N substituting for O (next to 1 Ge and 2 Si) in GeSiO4 [Pmn21] (6.25% N) was studied in PBEsol, where its net spin moment of the cell equals 1 μB and its largest spin moment on one atom equals 0.553 μB.

Within PBEsol, S replacing N (S_N) (next to 6 Nb) in trigonal Nb2WCN2 [P3m1] (1 out of 8) is found to have a lattice constant a of 2.955 Å, a lattice constant c of 8.670 Å, a mean distance from the doped site to its 6 nearest neighbours of 2.330 Å and a change in volume per atom of 3.488 %.